First-principles data

MeSH adsorbed on bare monoclinic HfO2(-111), adsorbed without dissociation, 0.76/nm²; r2SCAN+rVV10 (remark: at best metastable, as a reacted form is lower in r2SCAN+rVV10); d_min(S_ads-Hf_surf): 2.76 Å; shortest S-H···O hydrogen bond length, from adsorbate H to acceptor O: 1.87 Å; largest S-H bond length change, adsorbed minus free molecule: 0.035 Å; largest C-H bond length change, adsorbed minus free molecule: 0.005 Å; largest S-C bond length change, adsorbed minus free molecule: 0.000 Å